DFT results

Crystal & Space group & Functional & Calculated smallest direct gap [eV] \\
\hline
Sr2GeO4 & I4/mmm & GLLB-SC & 5.529 \\